Calculated properties

| formula | space group | functional | Re(ε) at 633 nm | optical dielectric constant (imaginary part, 633 nm) |
|---|---|---|---|---|
| LaAu2AlSn | P4/nmm | r²SCAN | 2.8 | 16 |
| La4Ag2Au3 | C2/m | r²SCAN | -9.5 | 14 |
| Y2ZnSb | Amm2 | r2SCAN+rVV10 | 5.4 | 12 |
| Mg3ZrIr4 | Im-3m | r²SCAN | 4.6 | 20 |
| Ba2Au4Ge3Si | P-4m2 | r²SCAN | -3.3 | 13 |
| LaY3S4 | Cmmm | r²SCAN | -5.8 | 2.3 |
| RhAuGe2 | R-3m | r²SCAN | 9.2 | 19 |
| Mg3RhAu | Cmcm | r²SCAN | -5.6 | 12 |
| Pd5Ag2Sb | I4/mmm | r²SCAN | -8.4 | 20 |
| Mg2RhSi2 | C2/m | r²SCAN | 0.20 | 16 |
| Zr2TiC3 | P-3m1 | r²SCAN | 4.9 | 16 |
| TmCoIn5 | P4/mmm | r²SCAN | 10 | 36 |
| Ti4Pt5Al | P4/mmm | r²SCAN | -0.23 | 21 |
| Ca2AuZn6 | P-3m1 | r²SCAN | -21 | 16 |
| CaScPt2Zn2 | P-3m1 | r²SCAN | -6.1 | 13 |
| delta-TiH2 | Fm-3m | r²SCAN | -2.7 | 18 |